Simulation summary

| formula | case | functional | remark | calculated change in the band gap (undoped host with as many holes in jellium) [eV] | optical effective mass (undoped host with as many holes in jellium) [m_e] | unscreened plasma energy (undoped host with as many holes in jellium) [eV] |
|---|---|---|---|---|---|---|
| Si₃Ge:Ga (P-4m2, [Ga] = 2.5×10²⁰ cm⁻³, 2.08% of Ge sites) | periodically doped ordered alloy, neutral impurities, r2SCAN cell parameters from before doping, excluding SOC | LAK on r2SCAN geometries | the same calculation in HSE06 missed its lab check | 0.005 | 0.331 | 1.02 |
| V-substituted 2H-MoS₂ (P63/mmc, 4.17% of Mo replaced, N_V = 7.7×10²⁰ cm⁻³) | layered bulk, neutral dopants in a periodic supercell, undoped r2SCAN+rVV10 lattice parameters, without SOC | LAK on r2SCAN+rVV10 geometries | the same calculation in HSE06 missed its lab check | 0.005 | 0.855 | 1.11 |